Simulation summary

formula, space group, system, theory, remark, result
Ge2PdRhY, No. 119, -, DFT (PBEsol), -, DOS near E_F (about ±0.2 eV) 0.656 states/eV per atom; modulus of rigidity (Hill average) 48.35 GPa; Young's modulus (Voigt–Reuss–Hill average) 129.7 GPa; elastic modulus C11 183.0 GPa; elastic modulus C12 84.76 GPa; elastic modulus C13 124.3 GPa
AlAuScZn, No. 216, -, SCAN, -, DOS near E_F (about ±0.2 eV) 0.266 states/eV per atom; mean carrier speed at the Fermi energy 8.917 10⁵ m/s
AlCuPtTi, No. 131, -, optB88-vdW, -, DOS near E_F (about ±0.2 eV) 0.562 states/eV per atom; spin polarisation near the Fermi level 36.64 %; maximum local spin moment 0.527 μB
RhPt3Zn4, P4/mmm, +1.5% shear strain between [100] and [001], r2SCAN meta-GGA, -, DOS near E_F (about ±0.2 eV) 0.196 states/eV per atom; strain energy 1.018 meV per atom; shear stress τ 1.565 GPa
Au2PdSn4, No. 166, +3% [0001] uniaxial strain, MVS, -, DOS near E_F (about ±0.2 eV) 0.380 states/eV per atom
ordered Ba0.5Ca0.5, No. 166, -, DFT (PBEsol), -, "DOS near E_F (about ±0.2 eV) 1.417 states/eV per atom; mean carrier speed at the Fermi energy 2.814 10⁵ m/s; unscreened plasma energy averaged over polarisation directions 2.763 eV; in-plane Drude plasma frequency 2.840 eV; c-axis Drude plasma frequency 2.602 eV; product of resistivity and electron mean free path, averaged over directions 22.17 10⁻¹⁶ Ω m²"
ScPdZnSn, F-43m, -, MS-PBEl, -, DOS near E_F (about ±0.2 eV) 0.432 states/eV per atom; mean carrier speed at the Fermi energy 6.580 10⁵ m/s
CCa2Ge2Os2, No. 12, applied [010]–[001] shear of +3.6%, DFT-LDA, -, DOS near E_F (about ±0.2 eV) 0.347 states/eV per atom
GaTi2Zn, No. 139, -, DFT-LDA, -, DOS near E_F (about ±0.2 eV) 0.847 states/eV per atom; mean carrier speed at the Fermi energy 3.290 10⁵ m/s
AgSc, No. 63, -, AM05, -, DOS near E_F (about ±0.2 eV) 0.827 states/eV per atom; mean carrier speed at the Fermi energy 2.460 10⁵ m/s
AuCu4In, No. 216, -, r²SCAN+SOC, -, DOS near E_F (about ±0.2 eV) 0.366 states/eV per atom
AsCa2HgN, No. 123, -, HSE06 hybrid DFT, -, DOS near E_F (about ±0.2 eV) 0.108 states/eV per atom; modulus of rigidity (Hill average) 43.85 GPa; Young's modulus (Voigt–Reuss–Hill average) 108.9 GPa; elastic modulus C11 129.3 GPa; elastic modulus C12 27.83 GPa; elastic modulus C13 45.75 GPa
AgO2Pd, No. 194, -, DFT (PBEsol), -, DOS near E_F (about ±0.2 eV) 0.713 states/eV per atom
NbPd2Al3, P4/mmm, -, TM, -, DOS near E_F (about ±0.2 eV) 0.326 states/eV per atom
NbNi3, No. 59, -2% [010] uniaxial strain, v2-sregTM, -, DOS near E_F (about ±0.2 eV) 0.633 states/eV per atom
GaIn2SeTe2, No. 164, -, HSEsol, doubtful, DOS near E_F (about ±0.2 eV) 0.415 states/eV per atom